{"compound": "Cs3AuGe4", "space_group": "Pmmn", "system": "(100) surface, 10.7 Å film", "method": "r²SCAN+D3(BJ)", "CBM depth below vacuum [eV]": 2.00}
{"compound": "L12 Pt3Ag", "space_group": "Pm-3m", "system": "(311) surface, 4.8 Å film", "method": "HSEsol", "calculated energy band gap [eV]": 0.00}
{"compound": "SnHg3Se4(110)", "space_group": "#31", "system": "11.4 Å thick layer", "method": "DFT (PBEsol)", "CBM depth below vacuum [eV]": 3.90}
{"compound": "B5P2AsSb2", "space_group": "C2", "method": "DFT (r2SCAN)", "atomic volume [Å³/atom]": 14.4}
{"compound": "V2CoNiSi2", "space_group": "#166", "method": "DFT (r2SCAN)", "unit-cell edge length a [Å]": 3.866, "lattice constant c [Å]": 18.84}
{"compound": "Hf4CN2", "space_group": "P1", "method": "hybrid DFT (HSE06)", "electronic density of states near the Fermi level (within about 0.4 eV) [states/eV per atom]": 0.233}
{"compound": "Ba2Ca2SbBiS", "space_group": "#107", "system": "Se replacing S (Se_S), 1-in-5 replacement", "method": "DFT (r2SCAN)", "substitution energy E_sub [eV]": 0.77}
{"compound": "LiInP2O7", "space_group": "P21", "system": "Mg substituting for Li, 1 in 6", "method": "DFT (PBEsol)", "remark": "doubtful: the cell isn't fully relaxed", "substitution energy E_sub [eV]": 1.20}